{"formula": "NaInSnBr4", "sg": "P21/m, no. 11", "xc": "r2SCAN+rVV10", "average volume per atom [Å³ per atom]": 32.5}
{"formula": "Ba2LaSe3", "sg": "P-3m1, no. 164", "xc": "r2SCAN+rVV10", "average volume per atom [Å³ per atom]": 32.8}
{"formula": "PdAuZnIn", "sg": "F-43m", "xc": "r²SCAN", "average volume per atom [Å³ per atom]": 16.7}
{"formula": "Sc6Rh7Ga16", "sg": "Fm-3m", "xc": "r²SCAN", "average volume per atom [Å³ per atom]": 16.1}
{"formula": "V2Rh3Ir3", "sg": "Pmmm", "xc": "r²SCAN", "average volume per atom [Å³ per atom]": 13.6}
{"formula": "ScRuIrGa", "sg": "Pmmm, no. 47", "xc": "r²SCAN", "average volume per atom [Å³ per atom]": 14.8}
{"formula": "AgSn2Te3", "sg": "Immm, no. 71", "xc": "r2SCAN+rVV10", "average volume per atom [Å³ per atom]": 28.6}
{"formula": "DyCo5P3", "sg": "Pnma, no. 62", "xc": "r²SCAN", "average volume per atom [Å³ per atom]": 12.0}